LDA predicts that Al-doped polar orthorhombic Hf0.5Zr0.5O2 (Pca2₁) with Al on 6.25% of cation sites and charge-compensating vacancies on 1.56% of O sites (polar-phase (001) in-plane lattice, ε∥ = +2%, this phase in its lowest-energy epitaxial orientation, single quasirandom Hf15Zr15Al2O63 supercell) (remark: not checked against measurements) has a total energy relative to the ferroelectric orthorhombic (Pca2_1) film of -11.9 meV per formula unit.